compound & system & functional & remark & result \\
\hline
amorphous Si3N4 with 4.3 NH2 and 4.3 NH per nm² & reaction N-H* + Ru(acac)2(CO)2 → N-Ru(acac)(CO)2* + Hacac (Ru(acac)2(CO)2 = bis(acetylacetonato)dicarbonylruthenium), 2.33 nm² cell, gas at 10 Pa & transition-state theory on rev-vdW-DF2//r2SCAN+rVV10 & this method missed its lab check on sticking probabilities; its edge-sharing tetrahedra may be unusually reactive; one patch of a glass that a learned potential made; the saddle may be that of another motion; the slab has a lower form & Arrhenius activation energy of the reaction from the adsorbed state (250 °C) 1.32 eV; log10 of the rate constant of the reaction from the adsorbed state in s⁻¹ (250 °C) -0.2; log10 of the reverse rate constant in s⁻¹ (250 °C) 10.7; log10 of the reaction probability per collision (250 °C) -12.5 \\
pristine Cu(111) & reaction HfCp(NMe2)3 → C11H22HfN3* + H* (by C-H scission; HfCp(NMe2)3 = (cyclopentadienyl)tris(dimethylamido)hafnium) at a full inhibitor layer of octylphosphonic acid (bound by OctPO3H2 → PC8H18O3* + ½ H2; 5.4 per nm²), 1.48 nm² surface unit cell, gas-phase pressure of 10 Pa & transition-state theory on rev-vdW-DF2//r2SCAN+rVV10 & not checked against measurements; a surface atom is drawn up, over an unknown barrier; from a constrained structure, not a true saddle; its electronic state is in doubt; with estimated vibrations & Arrhenius activation energy of the reaction from the adsorbed state (250 °C) 4.29 eV; log10 of the rate constant of the reaction from the adsorbed state in s⁻¹ (250 °C) -28.6; log10 of the reaction probability per collision (250 °C) -43.9 \\
amorphous SiO$_{2}$ surface with an OH density of 4.1 nm⁻² & reaction [C6H5O]* + MoCl5 → Cl* + [C6H5O]MoCl4 at a full inhibitor layer of phenol (bound by phenol + OH* → C6H5O* + H2O; 4.1 per nm²), 1.45 nm² surface unit cell, gas-phase pressure of 10 Pa & transition-state theory on optB88-vdW//r2SCAN+rVV10 & not checked against measurements; one patch of a glass that a learned potential made; the slab has a lower form; with estimated vibrations & Arrhenius activation energy of the reaction from the adsorbed state (400 °C) 2.73 eV; log10 of the rate constant of the reaction from the adsorbed state in s⁻¹ (400 °C) -8.3; log10 of the reverse rate constant in s⁻¹ (400 °C) -1.0; log10 of the reaction probability per collision (400 °C) -19.3 \\
pristine Mo(110) & reaction InCp → C5H4In* + H* (by C-H scission; InCp = (cyclopentadienyl)indium) at a full inhibitor layer of (dimethylamino)trimethylsilane (bound by SiMe3(NMe2) → SiC5H14N* + ½ H2; 2.0 per nm²), 1.54 nm² surface unit cell, gas-phase pressure of 10 Pa & transition-state theory on r2SCAN+rVV10 & not checked against measurements; a higher saddle may lie on the way; from a constrained structure, not a true saddle; the inhibitors move aside, over an unknown barrier; the top may be a constrained point on the way into the layer; with estimated vibrations & Arrhenius activation energy of the reaction from the adsorbed state (250 °C) 0.42 eV; log10 of the prefactor of the reaction from the adsorbed state in s⁻¹ (250 °C) 12.1; log10 of the rate constant of the reaction from the adsorbed state in s⁻¹ (250 °C) 8.1; log10 of the reverse rate constant in s⁻¹ (250 °C) -7.2; log10 of the reaction probability per collision (250 °C) -5.1 \\
amorphous TiO$_{2}$ surface with 4.1 OH groups per nm² after bis(tert-butylimido)bis(dimethylamido)molybdenum reacts with O-H* to form O-Mo(NtBu)2(NMe2)* and release dimethylamine & reaction Mo(NtBu)2(NMe2)* + H2 → MoH(NtBu)2* + HNMe2 (with further changes of bonds), 1.46 nm² surface unit cell, gas-phase pressure of 10 Pa & transition-state theory on HSE06-D3(BJ)//r2SCAN+rVV10 & not checked against measurements; one patch of a glass that a learned potential made; other bonds change too; the precursor's own reaction is doubtful & Arrhenius activation energy of the reaction from the adsorbed state (250 °C) 0.30 eV; log10 of the rate constant of the reaction from the adsorbed state in s⁻¹ (250 °C) 8.3; log10 of the reverse rate constant in s⁻¹ (250 °C) 1.5; Arrhenius activation energy of desorption of the gaseous product (250 °C) 0.92 eV; log10 of the rate constant of desorption of the gaseous product in s⁻¹ (250 °C) 8.5; log10 of the reaction probability per collision (250 °C) -5.3 \\
amorphous HfO2 with 6.7 OH per nm² & reaction O-H* + HfCp(NMe2)3 → O-Hf(C5H5)(NMe2)2* + HNMe2 (HfCp(NMe2)3 = (cyclopentadienyl)tris(dimethylamido)hafnium) at a full inhibitor layer of trimethoxy(phenyl)silane (bound by SiPh(OMe)3 + H* → SiC8H11O2* + CH4O; 2.5 per nm²), less one molecule per cell,, 1.19 nm² cell, gas at 10 Pa & transition-state theory on ωB97M-V//r2SCAN+rVV10 & not checked against measurements; a surface atom is drawn up, over an unknown barrier; an unconfirmed saddle; one patch of a glass that a learned potential made; the reference layer relaxed to a lower form; the top may be a constrained point on the way into the layer; with estimated vibrations & Arrhenius activation energy of the reaction from the adsorbed state (250 °C) 1.35 eV; log10 of the rate constant of the reaction from the adsorbed state in s⁻¹ (250 °C) -2.3; log10 of the reverse rate constant in s⁻¹ (250 °C) 6.4; log10 of the reaction probability per collision (250 °C) -10.4 \\
pristine Ru(0001) & reaction Ru(EtCp)2 → C14H17Ru* + H* (by C-H scission; Ru(EtCp)2 = bis(ethylcyclopentadienyl)ruthenium) at a full inhibitor layer of (diethylamino)trimethylsilane (bound by SiMe3(NEt2) → SiC7H18N* + ½ H2; 1.9 per nm²), 1.57 nm² surface unit cell, gas-phase pressure of 10 Pa & transition-state theory on rev-vdW-DF2//r2SCAN+rVV10 & not checked against measurements; the inhibitors move aside, over an unknown barrier; with estimated vibrations & Arrhenius activation energy of the reaction from the adsorbed state (250 °C) 0.91 eV; log10 of the rate constant of the reaction from the adsorbed state in s⁻¹ (250 °C) 4.1; log10 of the reverse rate constant in s⁻¹ (250 °C) 6.6; log10 of the reaction probability per collision (250 °C) -9.9 \\
pristine W(110) & reaction WOCl4 → WOCl4* (between the inhibitors) at a full inhibitor layer of butanethiol (bound by BuSH → C4H9S* + ½ H2; 6.1 per nm²), less one molecule per cell,, 1.48 nm² surface unit cell, gas-phase pressure of 10 Pa & transition-state theory on r2SCAN+rVV10 & not checked against measurements; a lower path may exist; from a constrained structure, not a true saddle; its electronic state is in doubt; the adsorbed precursor is ionized, so this holds only at about one per cell; the inhibitors move aside, over an unknown barrier; the reference layer relaxed to a lower form; the top may be a constrained point on the way into the layer; with estimated vibrations & Arrhenius activation energy of the reaction from the adsorbed state (400 °C) 0.41 eV; log10 of the prefactor of the reaction from the adsorbed state in s⁻¹ (400 °C) 12.2; log10 of the rate constant of the reaction from the adsorbed state in s⁻¹ (400 °C) 9.1 \\
bare CoSi2(111), ending in a Si-Co-Si trilayer & reaction [C4H9S]* + HfCl4 → Cl* + [C4H9S]HfCl3 at a full inhibitor layer of butanethiol (bound by BuSH → C4H9S* + H*; 3.6 per nm²), 1.10 nm² cell, gas at 10 Pa & transition-state theory on rev-vdW-DF2//r2SCAN+rVV10 & not checked against measurements; from a constrained structure, not a true saddle; with estimated vibrations & Arrhenius activation energy of the reaction from the adsorbed state (250 °C) 0.78 eV; log10 of the rate constant of the reaction from the adsorbed state in s⁻¹ (250 °C) 5.1; log10 of the reaction probability per collision (250 °C) -8.9 \\
Ru(0001) surface covered by disordered RuO$_{2}$ with 3.8 OH/nm² (Ru native-oxide model) & reaction RuCpEt(CO)2 → RuC7H5O2* + C2H5* (RuCpEt(CO)2 = dicarbonyl(cyclopentadienyl)(ethyl)ruthenium), 1.57 nm² surface unit cell, gas-phase pressure of 10 Pa & transition-state theory on rev-vdW-DF2//r2SCAN+rVV10 & this method missed its lab check on sticking probabilities; its electronic state is in doubt; one patch of a glass that a learned potential made & Arrhenius activation energy of the reaction from the adsorbed state (250 °C) 1.26 eV; log10 of the rate constant of the reaction from the adsorbed state in s⁻¹ (250 °C) 2.3; log10 of the reverse rate constant in s⁻¹ (250 °C) -3.6; log10 of the reaction probability per collision (250 °C) -9.0 \\
pristine Co(0001) & reaction Ru(EtCp)2 → C14H17Ru* + H* (by C-H scission; Ru(EtCp)2 = bis(ethylcyclopentadienyl)ruthenium) at a full inhibitor layer of acetic acid (bound by AcOH → C2H3O2* + ½ H2; 6.8 per nm²), less one molecule per cell,, 1.47 nm² surface unit cell, gas-phase pressure of 10 Pa & transition-state theory on optB88-vdW//r2SCAN+rVV10 & not checked against measurements; with estimated vibrations & Arrhenius activation energy of the reaction from the adsorbed state (250 °C) 1.14 eV; log10 of the rate constant of the reaction from the adsorbed state in s⁻¹ (250 °C) 2.1 \\
H-terminated Si(100)-(2×1), one H per surface dimer atom & reaction Si-H* + MoO2Cl2 → Si-(MoO2Cl2·H)*, 1.18 nm² surface unit cell, gas-phase pressure of 10 Pa & transition-state theory on HSE06-D3(BJ)//r2SCAN+rVV10 & r2SCAN+rVV10 missed its lab check on sticking probabilities; a lower, reacted state exists; with estimated vibrations & Arrhenius activation energy of the reaction from the adsorbed state (250 °C) 0.69 eV; log10 of the rate constant of the reaction from the adsorbed state in s⁻¹ (250 °C) 5.4; log10 of the reverse rate constant in s⁻¹ (250 °C) 4.4; log10 of the forward rate per site in s⁻¹, ignoring the reverse reaction (250 °C) -1.8 \\